According to PBE0-D3(BJ) on r2SCAN+rVV10 geometries, the reaction Si-O + HF → Si-F + H-O of one molecule with one Si-O bond in amorphous Zn2SiO4 (at one 1.65 Å bond picked as typical, with the attacked Si bonded to 4 O, and the leaving O to 1 Si and 2 Zn at angles of 117° and 134° to the bond) (remark: the same calculation in r2SCAN+rVV10 missed its lab check on reaction energies; a learned potential made the glass; other bonds change too; the search is unsure in glasses with a metal) has a ΔE_rxn (vs. free molecule + empty glass, negative = favourable) of 0.03 eV.
At the HSE06-D3(BJ)//r2SCAN+rVV10 level, H2O adsorbed on a full inhibitor layer of (dimethylamino)trimethylsilane (bound by SiMe3(NMe2) + H* → SiC3H9* + C2H7N; 2.0 per nm²) on β-Si3N4(0001) with surface group densities of 6.0 nm⁻² (OH) and 6.0 nm⁻² (NH) (1.50 nm² cell) (remark: r2SCAN+rVV10 missed its lab check on layers' densities and losses; the slab has a lower form) shows a molecular E_ads, negative for exothermic adsorption of -0.33 eV.